DFT results

hafnium iron phosphide HfFeP in P-62m, double counting: fixed, kelvin: 600 / PBEsol+DMFT at 600 K with a fixed double counting / magnetic ions' share of the states at the poorer edge of the gap by DMFT, taken as 0 if there is no gap or a wide band sets it: 0.0 %